## FrTlSb [C2/m]
r2SCAN+rVV10 results
electron mass (at 2° from c): 0.22 m_e
electron mass (at 2° from the normal to the bc plane): 0.32 m_e
electron mass (along b): 1.1 m_e

## TeSe5 [C2]
r2SCAN+rVV10 results
electron mass (at 11° from the normal to the ab plane): 0.13 m_e
electron mass (at 11° from a): 0.25 m_e
electron mass (along b): 0.28 m_e

## C20H22MnN12O4 [P-1]
r2SCAN+rVV10 results
electron mass (at 14° from [1−11]): 1.6 m_e
electron mass (at 5° from [10−1]): 3.9 m_e
electron mass (at 19° from b): 6.2 m_e

## GdYF6 [P-6]
r²SCAN results
electron mass (along c): 21 m_e